Computed values

HfZr2N3 (hafnium zirconium nitride) in P-3m1, no. 164 by DFT (PBE) => elastic constant C33 415.2 GPa, elastic constant C44 185.2 GPa, νH 0.245
CrSi2 in I4/mmm by DFT (PBEsol) => E_form -0.48 eV atom⁻¹; vs experimental value: CrSi2 (P6222): formation enthalpy -77.3 kJ/mol (298 K)
InGa5Se6 (indium gallium selenide) in Cm, no. 8, 2D sheet, 2L by HSE06@PBE (remark: doubtful) => ionization energy 5.85 eV
LiGaO2 in P4/mmm by HSE06@PBE => calculated electronic band gap 2.75 eV; vs experimental value: LiGaO2 (orthorhombic, Pna21): band gap 5.6 eV
VMo3N4 (vanadium molybdenum nitride) in P-3m1, no. 164, neutral vacant Mo site (site 1 of 2), simulation box of 32 atoms by DFT (PBEsol) => near-Fermi-level density of states (DOS, window half-width ≈ 0.4 eV) 0.447 states/eV per atom
intermetallic SrCu2Ga(11-20) slab in R-3m, no. 166, t_film = 4.2 Å by r2SCAN meta-GGA => near-Fermi-level density of states (DOS, window half-width ≈ 0.2 eV) 0.826 states/eV per atom
intermetallic Fe2Ni in C2/m, no. 12 by PET-OMat-S (machine-learned potential) => atomic volume 11.4 Å³/atom
Ge3SSeTe, sheet by rev-vdW-DF2 (remark: doubtful) => ionization energy 5.85 eV